Calculated properties

Substitutional nickel in diamond cubic Si [Fd-3m] (in its lowest form at each charge) was studied in HSE06 (remark: the spin is unsure), where its relaxation volume (charge 0) equals -8.4 Å³, its slope of the formation energy with tensile biaxial strain in the (001) plane (charge 0, minimum over orientations) equals -20 meV/%, its slope of the formation energy with tensile biaxial strain in the (001) plane (charge 0, maximum over orientations) equals 226 meV/%, its slope of the formation energy with tensile strain under uniaxial stress along [110] (charge 0, minimum over orientations) equals -47 meV/% and its slope of the formation energy with tensile strain under uniaxial stress along [110] (charge 0, maximum over orientations) equals 105 meV/%.